DFT results

## C (space group Fd-3m, No. 227), O-vacancy complex (Vac_C–O_C), charge -2, spin 1, about Cs symmetry, nucleus: C with 4 C at 1.54 to 1.55 Å, 2.43 Å from the atom with the most spin, mean of 2 alike
DD-PBE0 on HSE06 geometries results
isotropic HFCC for ¹³C: 15.6 MHz
dipolar part of the ¹³C hyperfine interaction, (A∥ − A_iso)/2: 1.93 MHz
Voronoi spin population of the atom: 0.030 electrons

## zincblende SiC, H at an interstitial site (H_i), 3C polytype, charge 0, spin 1/2, about Cs symmetry, nucleus: C with 1 H at 1.08 Å and 3 Si at 1.87 Å, 2.74 Å from the atom with the most spin
HSE results
remark: this charge is never the stable one; the cell is far too small for this state
isotropic HFCC for ¹³C: 40.9 MHz
dipolar part of the ¹³C hyperfine interaction, (A∥ − A_iso)/2: 1.19 MHz
Voronoi spin population of the atom: 0.013 electrons
s-orbital spin population in the atom's PAW sphere: 0.006 electrons
PAW-sphere p spin population of the atom: 0.007 electrons